DFT results

[r²SCAN+rVV10] a free-standing (-111) film of 6 cation layers cut from monoclinic (P21/c) Hf0.5Zr0.5O2, Hf and Zr in alternate planes, bare, doped with 2 In for Hf and 1 O vacancy per 44 Å² cell, dopants in the outermost cation layer (remark: not checked against measurements): ⟨ECoN⟩ of In = 5.35, avg. bond length (In) = 2.173 angstrom, average Bader charge of In = 1.92 e, minimum In–In separation = 3.36 angstrom, smallest separation between indium and a vacant oxygen site = 2.18 angstrom, average change in host bond vectors far from the dopant sites = 0.00 angstrom